DFT results

MgCd2Zn6 [C2/m] was studied in r2SCAN meta-GGA, where its mean bond length between the Cd site and its 11 nearest neighbours equals 2.907 Å.